First-principles data

crystal  space group  theory  abs(∂Eg/∂ln V) (HSE06) [eV]
SnCdK2  Cmcm  derived from HSE06 under pressure (with r2SCAN's cells and pressures)  0.75
SnHgK2  Cmcm  derived from HSE06 under pressure (with r2SCAN's cells and pressures)  0.85
IrAgRb2Br6  Fm-3m  derived from HSE06 under pressure (with r2SCAN+rVV10's cells and pressures)  0.08
K3Na2Se4I  R-3m  derived from HSE06 under pressure (with r2SCAN+rVV10's cells and pressures)  0.06